First-principles data

[DFT-r2SCAN] Al₂BP₃ in No. 44, +1.5% isotropic strain within the (001) plane: volume = 17.6 Å³/atom
[DFT-r2SCAN] CaINSr in No. 187: volume = 24.9 Å³/atom